DFT results

Formula & Case & Method & Remark & Result \\
\hline
Si(111), with one OH on each top Si atom & reaction O-H* + InMe3 → O-InMe2* + CH4 (first ligand exchange), 1.15 nm² cell & transition-state theory on HSE06-D3(BJ)//r2SCAN+rVV10 with a ωB97M-V cluster correction & r2SCAN+rVV10 missed its lab check on barriers & log10 of the rate constant of crossing the barrier in s⁻¹ (from the adsorbed state, 300 °C) 6.4; log10 of the rate constant of crossing the barrier in s⁻¹ (from the adsorbed state, 400 °C) 7.3 \\
α-cristobalite SiO$_{2}$(101) surface with 4.9 single silanol groups/nm² & reaction O-Si(SiCl3)Cl(OH)* + H2O → O-Si(SiCl3)(OH)2* + HCl (co-reactant's ligand exchange; following O-H* + Si2Cl6 → O-Si(SiCl3)Cl2* + HCl and then O-Si(SiCl3)Cl2* + H2O → O-Si(SiCl3)Cl(OH)* + HCl; the grafted Si is bonded to one O of the surface; SiCl3 = trichlorosilyl), 1.63 nm² cell & transition-state theory on r2SCAN+rVV10 & this method missed its lab check on barriers; a higher saddle may lie on the way; a lower path may exist & log10 of the rate constant of crossing the barrier in s⁻¹ (from the adsorbed state, 300 °C) 2.5; log10 of the rate constant of crossing the barrier in s⁻¹ (from the adsorbed state, 400 °C) 3.8 \\
otherwise clean Si(001)-2×1, with its top layer of Ge & reaction SiHCl2* → SiHCl* + Cl* (decomposition of an adsorbed fragment; the group's Cl moves to a surface Ge atom that is three or more bonds from its site, and its Si atom bonds to a surface Ge atom that is two bonds from its site) at the two atoms of one dimer (Ge-SiHCl2 and Ge-H), 2.36 nm² cell & transition-state theory on r2SCAN+rVV10 & this method missed its lab check on barriers; the reference surface relaxed to a lower form & log10 of the rate constant of crossing the barrier in s⁻¹ (400 °C) 6.5; log10 of the rate constant of crossing the barrier in s⁻¹ (600 °C) 7.8; log10 of the rate constant of crossing the barrier in s⁻¹ (800 °C) 8.7 \\
Ge(100)-(2×1), with one SH and one H on each dimer, and every SH on the same side of the row & etch step (*Ge)2(*GeH)Ge(SH) + HF(g) + H2O(g) → (*Ge)(*GeH)GeF(SH) + *GeH + H2O(g) (HF breaking the Ge-Ge back bond, with H2O as the proton's relay), at a site where one Ge atom starts bonded to S at 2.26, Ge at 2.45, Ge at 2.46, Ge at 2.50 Å, 1.28 nm² cell & transition-state theory on ωB97M-V//r2SCAN+rVV10 & r2SCAN+rVV10 missed its lab check on barriers & log10 of the rate constant of crossing the barrier in s⁻¹ (from the adsorbed state, 25 °C) -25.7; log10 of the rate constant of crossing the barrier in s⁻¹ (from the adsorbed state, 250 °C) -9.8; log10 of the rate constant of crossing the barrier in s⁻¹ (from the adsorbed state, 600 °C) -1.4 \\
otherwise clean InN(11$\bar{2}$0) surface & reaction H* + H* → H2(g) (recombinative desorption) at two bonded surface atoms (In-H and N-H), 1.40 nm² cell & transition-state theory on RPBE//r2SCAN+rVV10 & r2SCAN+rVV10 missed its lab check on barriers & log10 of the rate constant of crossing the barrier in s⁻¹ (400 °C) -1.1; log10 of the rate constant of crossing the barrier in s⁻¹ (550 °C) 1.5; log10 of the rate constant of crossing the barrier in s⁻¹ (700 °C) 3.3 \\
0.5 ML O/W(110) in the (2×1) phase with O in threefold hollows & reaction H2S → SH* + H* (dissociative adsorption), 1.13 nm² cell & transition-state theory on r2SCAN+rVV10 & this method missed its lab check on barriers & log10 of the rate constant of crossing the barrier in s⁻¹ (from the adsorbed state, 100 °C) 10.1; log10 of the rate constant of crossing the barrier in s⁻¹ (from the adsorbed state, 200 °C) 10.6; log10 of the rate constant of crossing the barrier in s⁻¹ (from the adsorbed state, 300 °C) 10.8; log10 of the rate constant of crossing the barrier in s⁻¹ (from the adsorbed state, 400 °C) 11.0 \\
β-Si$_{3}$N$_{4}$ (0001) surface with NH$_{2}$ and NH densities of 6.0 and 6.0 nm⁻², respectively & reaction N-H* + HfCl4 → N-HfCl3* + HCl (first ligand exchange), 1.50 nm² cell & transition-state theory on HSE06-D3(BJ)//r2SCAN+rVV10 & r2SCAN+rVV10 missed its lab check on barriers; a higher saddle may lie on the way; a lower path may exist; the products lie above the transition state & log10 of the rate constant of crossing the barrier in s⁻¹ (from the adsorbed state, 100 °C) 2.4; log10 of the rate constant of crossing the barrier in s⁻¹ (from the adsorbed state, 200 °C) 4.6; log10 of the rate constant of crossing the barrier in s⁻¹ (from the adsorbed state, 300 °C) 6.1; log10 of the rate constant of crossing the barrier in s⁻¹ (from the adsorbed state, 400 °C) 7.1 \\
ZrO$_{2}$($\bar{1}$11) (monoclinic phase, bare surface) & ligand transfer O* + COCl2 → O-COCl* + Cl*, which hands Cl to a top Zr atom (originally bonded to 6 O), 1.33 nm² cell & transition-state theory on HSE06-D3(BJ)//r2SCAN+rVV10 & not checked against measurements; a lower path may exist & log10 of the rate constant of crossing the barrier in s⁻¹ (from the adsorbed state, 150 °C) 10.4; log10 of the rate constant of crossing the barrier in s⁻¹ (from the adsorbed state, 250 °C) 10.7; log10 of the rate constant of crossing the barrier in s⁻¹ (from the adsorbed state, 350 °C) 11.0 \\
amorphous Al$_{2}$O$_{3}$ with an unpassivated surface & ligand transfer O* + TiF4 → O-TiF3* + F*, which hands F to a top Al atom (originally bonded to 3 O), 1.11 nm² cell & transition-state theory on r2SCAN+rVV10 & not checked against measurements; a higher saddle may lie on the way; one patch of a glass that a learned potential made & log10 of the rate constant of crossing the barrier in s⁻¹ (from the adsorbed state, 150 °C) 6.1; log10 of the rate constant of crossing the barrier in s⁻¹ (from the adsorbed state, 250 °C) 7.3; log10 of the rate constant of crossing the barrier in s⁻¹ (from the adsorbed state, 350 °C) 8.1 \\
hydroxylated bixbyite In$_{2}$O$_{3}$(111) with 3.4×10¹⁴ cm⁻² bridging OH groups & reaction O-SnMe3* + H2O → O-SnMe2(OH)* + CH4 (co-reactant's ligand exchange; following O-H* + SnMe4 → O-SnMe3* + CH4; the grafted Sn is bonded to one O of the surface), 1.78 nm² cell & transition-state theory on r2SCAN+rVV10 & this method missed its lab check on barriers; a higher saddle may lie on the way; the barrier may be largely the molecule's release from another site & log10 of the rate constant of crossing the barrier in s⁻¹ (from the adsorbed state, 400 °C) 0.7 \\
m-HfO$_{2}$($\bar{1}$11) carrying 2.3 terminal OH/nm², 2.3 bridging OH/nm² and 2.3 H$_{2}$O/nm² & reaction O-H* + AlMe3 → O-AlMe2* + CH4 (first ligand exchange), 1.31 nm² cell & transition-state theory on ωB97M-V//r2SCAN+rVV10 & r2SCAN+rVV10 missed its lab check on barriers; other bonds change too & log10 of the rate constant of crossing the barrier in s⁻¹ (from the adsorbed state, 100 °C) 5.8; log10 of the rate constant of crossing the barrier in s⁻¹ (from the adsorbed state, 200 °C) 7.4; log10 of the rate constant of crossing the barrier in s⁻¹ (from the adsorbed state, 300 °C) 8.5; log10 of the rate constant of crossing the barrier in s⁻¹ (from the adsorbed state, 400 °C) 9.2 \\
a-Si$_{2}$N$_{2}$O (1.7 NH$_{2}$ nm⁻², 3.4 OH nm⁻², 3.4 NH nm⁻²) & etch step (*NH)2(*O)SiF + HF(g) + NH3(g) → (*NH)(*O)SiF2 + *NH2 + NH3(g) (HF breaking the Si-N back bond, with NH3 as the proton's relay), at the Si that starts bonded to F at 1.59, O at 1.64, N at 1.69 and N at 1.71 Å, whose 1.71 Å bond breaks, 1.18 nm² cell & transition-state theory on rev-vdW-DF2//r2SCAN+rVV10 & r2SCAN+rVV10 missed its lab check on barriers; a higher saddle may lie on the way; a proton is already shared or passed in the adsorbed state; its edge-sharing tetrahedra may be unusually reactive; one patch of a glass that a learned potential made; one site of one small amorphous model; the surface is metastable, as it has a lower form & log10 of the rate constant of crossing the barrier in s⁻¹ (from the adsorbed state, 25 °C) 0.0; log10 of the rate constant of crossing the barrier in s⁻¹ (from the adsorbed state, 250 °C) 5.1; log10 of the rate constant of crossing the barrier in s⁻¹ (from the adsorbed state, 600 °C) 7.8 \\
clean GaAs(110) & reaction GaCl3(g) → GaCl2* + Cl* (dissociative adsorption; GaCl2 goes to the As atom and Cl to the Ga atom) at two bonded surface atoms (bare Ga and bare As), 1.35 nm² cell & transition-state theory on RPBE//r2SCAN+rVV10 & r2SCAN+rVV10 missed its lab check on barriers & log10 of the rate constant of crossing the barrier in s⁻¹ (from the adsorbed state, 400 °C) 8.4; log10 of the rate constant of crossing the barrier in s⁻¹ (from the adsorbed state, 550 °C) 9.2; log10 of the rate constant of crossing the barrier in s⁻¹ (from the adsorbed state, 700 °C) 9.8 \\
hydroxylated β-Ga2O3(010), with 5.8 terminal OH and 5.8 bridging OH per nm² & reaction O-H* + WF6 → O-WF5* + HF (first ligand exchange), 1.37 nm² cell & transition-state theory on rev-vdW-DF2//r2SCAN+rVV10 & r2SCAN+rVV10 missed its lab check on barriers; a higher saddle may lie on the way; a lower path may exist; a more strongly bound state lies off this path & log10 of the rate constant of crossing the barrier in s⁻¹ (from the adsorbed state, 100 °C) 6.0; log10 of the rate constant of crossing the barrier in s⁻¹ (from the adsorbed state, 200 °C) 7.4; log10 of the rate constant of crossing the barrier in s⁻¹ (from the adsorbed state, 300 °C) 8.2; log10 of the rate constant of crossing the barrier in s⁻¹ (from the adsorbed state, 400 °C) 8.9 \\
bare wurtzite ZnO(10-10) & reaction InMe3 → InMe2* + Me* (dissociative adsorption), 1.34 nm² cell & transition-state theory on ωB97M-V//r2SCAN+rVV10 & r2SCAN+rVV10 missed its lab check on barriers; a lower path may exist & log10 of the rate constant of crossing the barrier in s⁻¹ (from the adsorbed state, 100 °C) 3.1; log10 of the rate constant of crossing the barrier in s⁻¹ (from the adsorbed state, 200 °C) 5.0; log10 of the rate constant of crossing the barrier in s⁻¹ (from the adsorbed state, 300 °C) 6.2; log10 of the rate constant of crossing the barrier in s⁻¹ (from the adsorbed state, 400 °C) 7.1 \\
TiN(111), with a full layer of O in the places of the next N, and H on one O in three & reaction O-H* + SiH3(NiPr2) → O-SiH3* + HNiPr2 (first ligand exchange), 0.93 nm² cell & transition-state theory on rev-vdW-DF2//r2SCAN+rVV10 & r2SCAN+rVV10 missed its lab check on barriers & log10 of the rate constant of crossing the barrier in s⁻¹ (from the adsorbed state, 100 °C) 5.5; log10 of the rate constant of crossing the barrier in s⁻¹ (from the adsorbed state, 200 °C) 7.0; log10 of the rate constant of crossing the barrier in s⁻¹ (from the adsorbed state, 300 °C) 8.0; log10 of the rate constant of crossing the barrier in s⁻¹ (from the adsorbed state, 400 °C) 8.6 \\